First-principles data

Mn$_2$Pd$_9$Zr [P4/mmm] was studied in PBEsol+DMFT, where its largest long-lived d-shell local moment in the paramagnetic state equals 4.060 μ_B and its largest instantaneous d-electron local moment equals 4.146 μ_B.

A neutral La vacancy in La2Ir4RhGe3 [P-4m2] (30-atom cell, from the pure elements) was studied in HSE06 hybrid DFT (remark: doubtful: it includes the strain energy of another functional's geometry), where its ΔE$_f$ equals 5.26 eV.

Within r2SCAN meta-GGA, $\mathrm{B_{Ni}}^{0}$ in nickel monoboride (NiB) [C2/c] (32-atom cell, B-rich growth conditions) is found to have a ΔE$_f$ of 1.62 eV.

Within HSE06 hybrid DFT, a (001)-oriented CuInS$_3$Sr surface [P2$_1$/m] (thickness t = 8.1 Å) is found to have a calculated minimum direct band gap of 1.512 eV.

Hf5NbN6 [R32] was studied in DFT (PBEsol), where its formation enthalpy equals -1.75 eV/atom.

Within HSE06 hybrid DFT, $\mathrm{Co_{Ni}}$ (14-fold site) in dinickel germanide (Ni$_2$Ge) [P6$_3$/mmc] (1 out of 24) is found to have a near-Fermi-level density of states (DOS, window half-width ≈ 0.4 eV) of 0.404 states/eV per atom.

AsSSc$_2$ [R-3m] was studied in r²SCAN+SOC, where its near-Fermi-level density of states (DOS, window half-width ≈ 0.4 eV) equals 0.393 states/eV per atom.

Ag$_3$Al$_3$Cu [I4mm] was studied in HISS, where its calculated band gap E$_g$ equals 0.00 eV.

Within r²SCAN+rVV10, $\mathrm{Fe_{Si}}$ in HfNi$_2$Si$_2$ [I4/mmm] (1 out of 10) is found to have a near-Fermi-level density of states (DOS, window half-width ≈ 0.4 eV) of 0.588 states/eV per atom, a DOS spin polarization near E$_F$ of -7.01 %, a total spin moment per cell of 3.663 μ_B and a maximum site-projected spin moment of 2.749 μ_B.

a (11-20)-oriented AuSiY surface [P-6m2] (thickness t = 4.3 Å) was studied in r²SCAN+SOC, where its calculated band gap E$_g$ equals 0.00 eV.

Al$_5$IrNi$_3$Pt [P4mm] was studied in DFT (PBEsol) (remark: without LO-TO splitting), where its highest-frequency Γ mode without LO–TO splitting equals 403 1/cm.

The (100) surface of YNbSi [P4/nmm] (7.9 Å film) was studied in DFT (PBEsol), where its calculated band gap E$_g$ equals 0.00 eV.

A neutral Br vacancy (site 2 of 3) in Br2 I1 Ti1 [Amm2, orthorhombic] (32-atom cell, μi = μi(pure element)) was studied in rVV10, where its ΔE$_f$ equals 2.91 eV.

a (001)-oriented Ag$_2$Ga$_4$Sc$_3$ surface [C2/m] (thickness t = 21.8 Å) was studied in HISS, where its calculated band gap E$_g$ equals 0.00 eV.

Within r²SCAN+SOC, a (110)-oriented AgAl$_2$Ti surface [P4mm] (thickness t = 6.3 Å) (remark: doubtful: it includes the strain energy of another functional's geometry) is found to have a surface energy σ of 1.33 J m⁻².

Within MS1, half-Heusler BiCePt is found to have a magnetic moment of 0.33 μ_B/atom.